| compound | symmetry | system | theory | remark | result |
|---|---|---|---|---|---|
| Ca2ZnNAs | P4/mmm | P substituting for As, 25% P | DFT-HSE06 | - | average DOS within approximately ±0.4 eV of the Fermi level 0.056 states/eV per atom |
| Ti3InN | Pm-3m | Si substituting for Ti, 1 in 24 | r2SCAN+rVV10 | - | ΔE_sub 2.57 eV |
| Sn₄Au₄Cu₃In | C2/m | - | DFT-PBEsol | - | bulk modulus B0 93 GPa |
| NpY₃H₈ | Pm-3m | - | DFT-r2SCAN | not the ground state; doubtful: the cells may be in different spin or electronic states, so their differences needn't come from the stated change | average DOS within approximately ±0.4 eV of the Fermi level 0.362 states/eV per atom; spin polarization around the Fermi energy 36.22 %; largest local magnetic moment (spin contribution) 3.028 μ_B; enthalpy of mixing ΔH_mix from the Fm-3m end members NpH₂ and YH₂ -4.046 meV per atom |